| Compound | Space group | Case | Functional | Theoretical electronic band gap [eV] | experiment |
|---|---|---|---|---|---|
| tetragonal Ga<sub>5</sub>YLa<sub>4</sub> | P4/mmm, tetragonal | (101) face, 3.6 Å film | r²SCAN | 0.00 | - |
| orthorhombic AlY<sub>2</sub> | Pnma, orthorhombic | - | OFR2 | 0.00 | - |
| tetragonal ordered GaP<sub>0.2</sub>As<sub>0.4</sub>Sb<sub>0.4</sub> | I-4m2, tetragonal | - | HSEsol | 0.76 | - |
| rhombohedral Bi<sub>2</sub>CuRb<sub>5</sub> | R-3m, rhombohedral | - | rSCAN | 0.57 | - |
| orthorhombic Au<sub>4</sub>Pd<sub>3</sub> | Immm, orthorhombic | (010) face, 9.8 Å film | HSEsol | 0.00 | - |
| Zr2BrCl3I4 | P1 | - | HSE06+D3 | 3.23 | - |
| tetragonal PtIr<sub>3</sub> | P4/mmm, tetragonal | (110) face, 9.6 Å film | PBEsol | 0.00 | - |
| Zn<sub>2</sub>Au<sub>2</sub>Ni | - | slab cut parallel to the (001) plane, about 11 Å thick (on the ordered crystal's own axes), with Mg for the outermost Zn | LDA | 0.00 | - |
| monoclinic Zn<sub>3</sub>Pt<sub>8</sub> | C2/m, monoclinic | - | PBEsol | 0.00 | - |
| tetragonal AgNiTi | I4mm, tetragonal | (110) face, 13.4 Å film | TASK | 0.00 | - |
| monoclinic ordered W<sub>0.5</sub>Mo<sub>0.5</sub>O<sub>3</sub> | Pm, monoclinic | free-standing 2D crystal, 1 layer | HSE06 | 2.45 | - |
| orthorhombic Ru<sub>6</sub>NbHf<sub>5</sub> | Immm, orthorhombic | (001) face, 6.8 Å film | BEEF-vdW | 0.00 | - |
| rhombohedral BiKSTe | R3m, rhombohedral | - | GW (G0W0 from r²SCAN) | 2.11 | - |
| tetragonal NiMoNb<sub>2</sub> | P4/mmm, tetragonal | - | r²SCAN+rVV10 | 0.00 | - |
| AlK<sub>2</sub>F<sub>6</sub> | - | slab cut parallel to the (10-10) plane, about 10 Å thick (on the ordered crystal's own axes) | LDA | 0.00 | - |
| tetragonal CuAu<sub>2</sub>Ta | P4mm, tetragonal | (110) face, 6.1 Å film | r²SCAN+SOC | 0.00 | - |
| monoclinic RuAsSe | P2<sub>1</sub>/c, monoclinic | (001) face, 11.3 Å film | r²SCAN | 0.00 | - |
| triclinic IrBaO<sub>5</sub> | P-1, triclinic | - | r²SCAN | 0.00 | - |
| orthorhombic AlZn<sub>2</sub>AgSe<sub>4</sub> | Fmm2, orthorhombic | - | DD-RSH-CAM | 2.58 | - |
| δ-Bi<sub>2</sub>Pt | - | - | vdW-DF-cx | 0.00 | Bi2Pt (phase not stated): band gap 0 eV (a metal, no gap) |
| Ti5MnPt6 | Immm | - | r²SCAN+rVV10 | 0.00 | - |
| BeZn2SSe2 | Imm2 | - | HLE17 | 2.94 | - |
| orthorhombic InRh<sub>3</sub> | Pmmn, orthorhombic | (100) face, 9.0 Å film | HSE12 | 0.00 | - |
| Sc4RuCo | I422 | (100) surface, 9.4 Å film | HSE06 | 0.00 | - |